Calculated properties

At the r²SCAN+rVV10 level, amorphous Si20.5B11.6Ti3.2O64.7 (remark: a learned potential made the glass) shows a harmonic heat capacity at 100 K of 0.284 J/g·K, a harmonic heat capacity at 150 K of 0.431 J/g·K, a harmonic heat capacity at 200 K of 0.557 J/g·K, a harmonic heat capacity at 250 K of 0.666 J/g·K, a harmonic heat capacity at room temperature of 0.759 J/g·K and a harmonic heat capacity at 400 K of 0.905 J/g·K.
At the hybrid DFT (HSE06) level, I on O's site in amorphous Ta2O5 (mean over sites) (remark: this method failed its lab check; a learned potential made the glass; only 3 of 6 sites gave a value) shows an effective on-site correlation energy U at charge 0 of 0.01 eV.
At the r²SCAN+rVV10 level, amorphous Ta54Nb24Zr22 oxide (remark: a learned potential made the glass) shows a density (d) of 6.247 g/cm^3, a Young's modulus of 93.270 GPa, a mean cation coordination number of 5.706, a mean bond length of 1.997 Å and a formation energy of -3.106 eV atom⁻¹.
According to hybrid DFT (HSE06), In on Hf's site in amorphous HfAl2O5 (mean over sites) (remark: this method missed its lab check; a learned potential made the glass; often inside a band) has a vertical charge transition level above the VBM, charge -2 to -3 of 5.81 eV and a vertical trap depth below the conduction band edge for q = -2 → -3 of -0.08 eV.